compound  space group  case  method  ionization energy [eV]
cesium indium bromide (CsInBr3)  R-3  (10-10)-oriented surface, 4.7 Å thick film  PBEsol  5.37
LaRhGeO (100) surface  P4/nmm  8.2 Å thick film  GAM  3.48